Calculated properties

| crystal | case | theory | remark | result |
|---|---|---|---|---|
| B in place of one Co atom 2.1 Å below the Al/Co-terminated CoAl(110) surface | B relaxes off the site | r2SCAN+rVV10 on rescaled rev-vdW-DF2 geometries | the same calculation in rev-vdW-DF2 missed its lab check on pure metals; the slab may have a lower magnetic state | formation energy of substitutional B on the Co site relative to BH<sub>3</sub>(g) − 3/2 H<sub>2</sub>(g) and ferromagnetic Co(s) 0.83 eV |
| Si_Rh in RhAl(110) (Al/Rh-terminated, site depth 2.3 Å) | - | r2SCAN+rVV10 on rescaled rev-vdW-DF2 geometries | the same calculation in rev-vdW-DF2 missed its lab check on pure metals; metastable, as a structure with a displaced host atom lies lower | E<sub>f</sub>(Si_Rh) with respect to solid Si and Rh 2.83 eV; segregation energy relative to the equivalent site 4.3 Å below the surface (negative if this site is favored) -0.92 eV |
| one tantalum atom incorporated on the niobium sublattice of NbSi<sub>2</sub> at 4.1 Å below the silicon-terminated (10-12) face | - | r2SCAN+rVV10 on rescaled rev-vdW-DF2 geometries | the same calculation in rev-vdW-DF2 missed its lab check on pure metals | E<sub>f</sub>(Ta_Nb) with respect to solid Ta and Nb 0.22 eV |
| In in place of one Rh atom in the top plane of the Rh(111) surface | - | RPBE on rescaled rev-vdW-DF2 geometries | the same calculation in rev-vdW-DF2 missed its lab check on pure metals | substitution energy of In for Rh (In referenced to gas-phase InH<sub>3</sub> minus 3/2 H<sub>2</sub>, Rh to solid Rh) -3.15 eV; segregation energy relative to the equivalent site 4.3 Å below the surface (negative if this site is favored) -1.39 eV |
| Ir_Ni in NiAl(110) (Al/Ni-terminated, site depth 0.2 Å) | - | RPBE on rescaled rev-vdW-DF2 geometries | the same calculation in rev-vdW-DF2 missed its lab check on pure metals | E<sub>sub</sub> (Ir from Ir(s), Ni to FM Ni(s)) -0.63 eV; segregation energy relative to the equivalent site 4.2 Å below the surface (negative if this site is favored) -0.17 eV |
| Zn in place of one Si atom 3.2 Å below the Si-terminated Mo3Si(110) surface | - | r2SCAN+rVV10 on rescaled rev-vdW-DF2 geometries | the same calculation in rev-vdW-DF2 missed its lab check on pure metals | E<sub>f</sub>(Zn_Si) with respect to solid Zn and Si 1.12 eV |
| O in place of one W atom 5.1 Å below the Si-terminated tetragonal WSi2(112) surface | O relaxes off the site | BEEF-vdW on rescaled rev-vdW-DF2 geometries | the same calculation in rev-vdW-DF2 missed its lab check on pure metals | substitution energy ΔE<sub>sub</sub> (O reservoir: H<sub>2</sub>O gas minus H<sub>2</sub>, W reservoir: solid W) 3.50 eV |
| Cl in place of one Zr atom 4.6 Å below the Si-terminated ZrSi2(021) surface | axes c < a < b, Cl relaxes off the site | RPBE on rescaled rev-vdW-DF2 geometries | the same calculation in rev-vdW-DF2 missed its lab check on pure metals | substitution energy ΔE<sub>sub</sub> (Cl source: HCl gas minus 0.5 H<sub>2</sub>, Zr sink: solid Zr) 5.76 eV |
| Sn in place of one Si atom 4.5 Å below the Si-terminated CoSi2(111) surface | - | r2SCAN+rVV10 on rescaled rev-vdW-DF2 geometries | the same calculation in rev-vdW-DF2 missed its lab check on pure metals; the thin clean slab is slightly more stable with its upper planes slid | substitution energy referenced to solid α-Sn and solid Si 1.86 eV; segregation energy relative to the equivalent site 6.1 Å below the surface (negative if this site is favored) 0.01 eV |
| one nitrogen atom incorporated substitutionally on the silicon sublattice of TiSi<sub>2</sub> (C54 phase) 2.8 Å below the Si/Ti-terminated (131) surface | a < b < c setting, N relaxes off-site | rev-vdW-DF2 | this method missed its lab check on pure metals | substitution energy of N for Si (N referenced to gas-phase NH<sub>3</sub> minus 3/2 H<sub>2</sub>, Si to solid Si) 2.13 eV; segregation energy relative to the equivalent site 4.6 Å below the surface (negative if this site is favored) -0.42 eV |
| W_Ti in Ti<sub>5</sub>Si<sub>3</sub>(0001) (Si/Ti-terminated, site depth 3.8 Å) | - | rev-vdW-DF2 | this method missed its lab check on pure metals; not fully relaxed | E<sub>f</sub>(W_Ti) with respect to solid W and Ti 0.57 eV |
| one tungsten atom incorporated on the silicon sublattice in the outermost plane of the silicon-terminated (011) face of IrSi | shortest axis b, longest axis c | BEEF-vdW on rescaled rev-vdW-DF2 geometries | the same calculation in rev-vdW-DF2 missed its lab check on pure metals | E<sub>f</sub>(W_Si) with respect to solid W and Si 2.97 eV |
| amorphous Hf<sub>41</sub>Si<sub>11</sub>N<sub>48</sub> with one Hf atom replaced by Ir | average over sites | PBEsol on r2SCAN geometries | not checked against measurements; a learned potential made the glass | substitution energy with bulk Ir and bulk Hf as reference states 2.99 eV |
| W-doped Ru(10-10) (one substitutional dopant, site 0.7 Å below the surface) | - | RPBE on rescaled rev-vdW-DF2 geometries | the same calculation in rev-vdW-DF2 missed its lab check on pure metals | E<sub>f</sub>(W_Ru) with respect to solid W and Ru -0.41 eV; segregation energy relative to the equivalent site 4.6 Å below the surface (negative if this site is favored) -0.17 eV |
| Hf in place of one Al atom 2.7 Å below the Al-terminated γ-TiAl(110) surface | indices of the four-atom cell | BEEF-vdW on rescaled rev-vdW-DF2 geometries | the same calculation in rev-vdW-DF2 missed its lab check on pure metals | E<sub>f</sub>(Hf_Al) with respect to solid Hf and Al 1.46 eV; segregation energy relative to the equivalent site 5.5 Å below the surface (negative if this site is favored) 0.02 eV |
| Ru_Si in RhSi(011) (MnP type, Si termination, depth 2.6 Å) | shortest axis b, longest axis c | r2SCAN+rVV10 on rescaled rev-vdW-DF2 geometries | the same calculation in rev-vdW-DF2 missed its lab check on pure metals | E<sub>f</sub>(Ru_Si) with respect to solid Ru and Si 3.93 eV; segregation energy relative to the equivalent site 4.2 Å below the surface (negative if this site is favored) -0.23 eV |
| one aluminum atom incorporated on the platinum sublattice of PtSi at 1.0 Å below the silicon-terminated (011) face | c > a > b cell setting, Al does not stay on the site when relaxed | r2SCAN+rVV10 on rescaled rev-vdW-DF2 geometries | the same calculation in rev-vdW-DF2 missed its lab check on pure metals | E<sub>f</sub>(Al_Pt) with respect to solid Al and Pt 1.39 eV; segregation energy relative to the equivalent site 4.0 Å below the surface (negative if this site is favored) -0.62 eV |
| Ti in place of one Pd atom 4.5 Å below the Pd(111) surface | - | r2SCAN+rVV10 on rescaled rev-vdW-DF2 geometries | the same calculation in rev-vdW-DF2 missed its lab check on pure metals | E<sub>f</sub>(Ti_Pd) with respect to solid Ti and Pd -3.51 eV |
| Mg-doped Ta(110) (one substitutional dopant, site 4.6 Å below the surface) | - | BEEF-vdW on rescaled rev-vdW-DF2 geometries | the same calculation in rev-vdW-DF2 missed its lab check on pure metals | E<sub>f</sub>(Mg_Ta) with respect to solid Mg and Ta 1.07 eV |
| amorphous Ni<sub>50</sub>Zr<sub>50</sub> with one Ni atom replaced by Al | average over sites | PBEsol on r2SCAN geometries | not checked against measurements; a learned potential made the glass; only 2 sites gave a value | substitution energy with bulk Al and bulk Ni as reference states 0.49 eV |
| one platinum atom incorporated on the titanium sublattice of Al<sub>3</sub>Ti at 4.0 Å below the aluminum-terminated (110) face | - | rev-vdW-DF2 | this method missed its lab check on pure metals | E<sub>f</sub>(Pt_Ti) with respect to solid Pt and Ti -0.36 eV |
| P_Si in NiSi(010) (Ni/Si-terminated, site depth 1.6 Å) | shortest axis b, longest axis c | BEEF-vdW on rescaled rev-vdW-DF2 geometries | the same calculation in rev-vdW-DF2 missed its lab check on pure metals | substitution energy of P for Si (P referenced to gas-phase PH<sub>3</sub> minus 3/2 H<sub>2</sub>, Si to solid Si) -0.12 eV; segregation energy relative to the equivalent site 5.0 Å below the surface (negative if this site is favored) -0.10 eV |
| amorphous TaN with one Ta atom replaced by Ti | average over sites | RPBE on r2SCAN geometries | not checked against measurements; a learned potential made the glass | substitution energy with bulk Ti and bulk Ta as reference states -1.13 eV |
| B in place of one Cu atom 1.2 Å below the Cu(110) surface | B relaxes off the site | rev-vdW-DF2 | this method missed its lab check on pure metals; a whole plane shifted sideways, so it may depend on the slab's size | substitution energy of B for Cu (B referenced to gas-phase BH<sub>3</sub> minus 3/2 H<sub>2</sub>, Cu to solid Cu) 0.30 eV |
| tetragonal MoSi<sub>2</sub>(110) surface (Mo/Si-terminated) containing one Zn-on-Si point defect at a depth of 2.3 Å | - | BEEF-vdW on rescaled rev-vdW-DF2 geometries | the same calculation in rev-vdW-DF2 missed its lab check on pure metals | E<sub>f</sub>(Zn_Si) with respect to solid Zn and Si 1.34 eV; segregation energy relative to the equivalent site 4.5 Å below the surface (negative if this site is favored) 0.08 eV |
| Al/Ru-terminated (110) face of RuAl with one gallium atom substituted at a top-layer aluminum site | - | rev-vdW-DF2 | this method missed its lab check on pure metals | substitution energy of Ga for Al (Ga referenced to gas-phase GaH<sub>3</sub> minus 3/2 H<sub>2</sub>, Al to solid Al) -1.22 eV; segregation energy relative to the equivalent site 4.2 Å below the surface (negative if this site is favored) -0.43 eV |
| one molybdenum atom incorporated on the tantalum sublattice of TaSi<sub>2</sub> at 1.2 Å below the silicon-terminated (10-12) face | - | BEEF-vdW on rescaled rev-vdW-DF2 geometries | the same calculation in rev-vdW-DF2 missed its lab check on pure metals | E<sub>f</sub>(Mo_Ta) with respect to solid Mo and Ta 0.09 eV; segregation energy relative to the equivalent site 4.2 Å below the surface (negative if this site is favored) -0.06 eV |
| Cu in place of one Al atom 2.2 Å below the Al/Ir-terminated IrAl(110) surface | - | BEEF-vdW on rescaled rev-vdW-DF2 geometries | the same calculation in rev-vdW-DF2 missed its lab check on pure metals | E<sub>f</sub>(Cu_Al) with respect to solid Cu and Al 2.24 eV; segregation energy relative to the equivalent site 4.4 Å below the surface (negative if this site is favored) 0.25 eV |
| Ti_Sc in Al<sub>3</sub>Sc(111) (Al/Sc-terminated, site depth 4.9 Å) | - | r2SCAN+rVV10 on rescaled rev-vdW-DF2 geometries | the same calculation in rev-vdW-DF2 missed its lab check on pure metals | E<sub>f</sub>(Ti_Sc) with respect to solid Ti and Sc 0.25 eV |
| Cl in place of one N atom 4.8 Å below the N-terminated ε-TaN(10-11) surface | - | BEEF-vdW on rescaled rev-vdW-DF2 geometries | the same calculation in rev-vdW-DF2 missed its lab check on pure metals | substitution energy (Cl taken from gaseous HCl minus ½ H2, N returned to gaseous NH3 minus 3/2 H2) 5.80 eV |
| Sn in place of one Mo atom in the top plane of the Mo(100) surface | - | RPBE on rescaled rev-vdW-DF2 geometries | the same calculation in rev-vdW-DF2 missed its lab check on pure metals | substitution energy referenced to solid α-Sn and solid Mo -1.78 eV; segregation energy relative to the equivalent site 4.6 Å below the surface (negative if this site is favored) -2.93 eV |
| one germanium atom replacing a host atom 2.0 Å beneath the (111) face of ferromagnetic nickel | - | BEEF-vdW on rescaled rev-vdW-DF2 geometries | the same calculation in rev-vdW-DF2 missed its lab check on pure metals | E<sub>sub</sub> (Ge from Ge(s), Ni to FM Ni(s)) -0.77 eV; segregation energy relative to the equivalent site 4.0 Å below the surface (negative if this site is favored) -0.01 eV |